First-principles data

Compound; Space group; Case; Method; Result
Ba2ZrTiO6; P4/mmm; +2.4% [110] uniaxial strain, lateral dimensions fixed; DFT-PBEsol; calculated smallest direct gap 1.878 eV
GeSi2; Cm; uniaxial strain ∥ [010]: +1%; PET-OMAD-S (machine-learned potential); "energy difference ΔE with respect to the unstrained lattice 0.792 meV atom⁻¹; longitudinal stress in uniaxial tension (+) or compression (−) 1.211 GPa"
PtPdNi2Ge4; Pm; uniaxial strain ∥ [010]: -1.5%; PET-OMat-S (machine-learned potential); average volume per atom 15 Å³/atom
CdZnTe2; Cm; -1.5% biaxial strain in the (001) plane; bond-order (force field); average volume per atom 30 Å³/atom